Calculated properties

Formula	Space group	Case	Functional	Remark	Result	experiment
Co1 Ir1	Pm-3m, cubic	-	HSE	not the ground state	computed energy band gap 0.00 eV	-
zinc sulfide (ZnS)	P3m1, trigonal	-	r²SCAN	-	electron effective mass 0.20 m0	ZnS (hexagonal (C6v)): electron mass 0.28 m_e (single crystal)
As1 Cu1 Se4	C2/m, monoclinic	-	GGA-PBEsol	-	mean density of states in a window of roughly ±0.2 eV centred on EF 0.501 states/eV per atom	-
C2 N4 Si1	Pn-3m, cubic	-	HSE	-	computed Eg^dir 5.586 eV; median of the optical transition energies 7.950 eV	-
Au3AgSn3	Cm	-	BEEF-vdW	doubtful: it includes the strain energy of another functional's geometry	ΔHf 0.01 eV per atom	-
yttrium oxyiodide (YOI)	R-3m, rhombohedral	+2.4% biaxial strain in the (0001) plane, other dimensions held	r2SCAN+D3(BJ)	-	nearest-neighbor distance averaged over all atoms 2.524 Å; distance from iodine to the closest atom in its first coordination shell 3.147 Å; longest I bond length in the first coordination shell 3.147 Å	-
Ir1 Pt1 Sr2	R3m, rhombohedral	-	revTPSS	-	computed energy band gap 0.00 eV	-
Ga2 Mg1 Pd5	I4/mmm, tetragonal	-	r²SCAN	-	elastic stiffness coefficient c33 175.2 GPa; elastic stiffness coefficient c44 75.08 GPa; polycrystalline Poisson's ratio ν (Hill average) 0.346; longitudinal wave velocity of the polycrystalline aggregate 4.693 km s⁻¹; transverse acoustic velocity vT in polycrystalline form 2.274 km s⁻¹; elastic-constant Debye temperature TD 309.6 K	-